Calculated properties

Calculations on Mn3Al (space group I4/mmm) with r2SCAN yield a magnetic moment per atom of 0.51 Bohr magnetons per atom. With r2SCAN, we obtain for InAlO3 (space group R3m) a magnetic moment per atom of 0.00 Bohr magnetons per atom. With HSE06, we obtain for chalcopyrite CuAlS2 (space group I-42d) a magnetic moment per atom of 0.00 Bohr magnetons per atom. Calculations on NaTaN2 (space group R-3m) with r2SCAN+rVV10 yield a magnetic moment per atom of 0.00 Bohr magnetons per atom. With r2SCAN, we obtain for CaB2O4-I a magnetic moment per atom of 0.00 Bohr magnetons per atom. Calculations on Ba6Tm2S9 (space group P-31c) with r2SCAN (remark: 4f moments left out) yield a magnetic moment per atom of 0.00 Bohr magnetons per atom. With r2SCAN+rVV10, we obtain for tetragonal Mn2NiGa a magnetic moment per atom of 0.20 Bohr magnetons per atom. Calculations on YAu9 (space group P4/m) with r2SCAN yield a magnetic moment per atom of 0.00 Bohr magnetons per atom. With r2SCAN, we obtain for Ba3Ru2O7 (space group I4/mmm) (remark: the magnetic order is undecided) a magnetic moment per atom of 0.34 Bohr magnetons per atom. Calculations on Li3NbSe4 (space group P-43m) with PBE yield a magnetic moment per atom of 0.00 Bohr magnetons per atom. With r2SCAN, we obtain for RbLiMnO2 (space group P-4m2) a magnetic moment per atom of 0.00 Bohr magnetons per atom. Calculations on TmMgGa (space group P-62m) with PBE (remark: 4f moments left out) yield a magnetic moment per atom of 0.00 Bohr magnetons per atom. Calculations on inverse perovskite LiSrH3 (space group Pm-3m) with PBE yield a magnetic moment per atom of 0.00 Bohr magnetons per atom. With rev-vdW-DF2, we obtain for ZrSiTe (space group P4/nmm) a magnetic moment per atom of 0.00 Bohr magnetons per atom. With r2SCAN+U, we obtain for BeCr2O4 (space group Fd-3m) a magnetic moment per atom of 0.00 Bohr magnetons per atom. Calculations on SrCaAu2Si2 (space group P-3m1) with r2SCAN yield a magnetic moment per atom of 0.09 Bohr magnetons per atom.